First-principles data

With r2SCAN+SOC, we obtain for a tin atom occupying an antimony lattice site (Sn_{Sb}) in HfNb2Sb (Cmcm) (25% Sn doping) a density of states N(E) averaged over approximately EF ± 0.4 eV of 0.674 states/eV per atom.
With DFT-PBEsol, we obtain for V5MnSi2 (P-4m2) (remark: doubtful: the average over energy may be far from the value at the Fermi level itself, and can even change the other way) a density of states N(E) averaged over approximately EF ± 0.4 eV of 0.867 states/eV per atom.
With DFT-PBEsol, we obtain for a neutral Ni vacancy (site 1 of 2) in CoNi2CuAl4 (P4mm) (32-atom cell) a density of states N(E) averaged over approximately EF ± 0.4 eV of 0.382 states/eV per atom, a degree of spin polarisation around EF of 4.40 %, a net spin magnetic moment per cell of 1.469 μ_B and a largest atomic spin magnetic moment of 0.444 μ_B.
Calculations on a neutral silver monovacancy (V_{Ag}) in Pd5AuAg2 (Pbam) (32-atom simulation cell) with MS-PBEl yield a density of states N(E) averaged over approximately EF ± 0.4 eV of 0.912 states/eV per atom.
Calculations on ZrB12 (Fm-3m) with DFT-PBEsol yield a density of states N(E) averaged over approximately EF ± 0.4 eV of 0.100 states/eV per atom.
Calculations on an iron atom occupying a nickel lattice site (Fe_{Ni}) in PtPd4Ni4 (I4/mmm) (1 in every 12 substituted) with DFT-PBEsol yield a density of states N(E) averaged over approximately EF ± 0.4 eV of 1.345 states/eV per atom, a degree of spin polarisation around EF of -48.05 %, a net spin magnetic moment per cell of 16.32 μ_B and a largest atomic spin magnetic moment of 3.160 μ_B.
With OFR2, we obtain for Sc8TaSbS4 (Amm2) a density of states N(E) averaged over approximately EF ± 0.4 eV of 0.717 states/eV per atom.
With DFT (LDA), we obtain for an indium atom occupying an aluminum lattice site (In_{Al}) in MoCuAl2 (P4/mmm) (25% In doping) a density of states N(E) averaged over approximately EF ± 0.4 eV of 0.567 states/eV per atom, a net spin magnetic moment per cell of 0.000 μ_B and a largest atomic spin magnetic moment of 0.000 μ_B.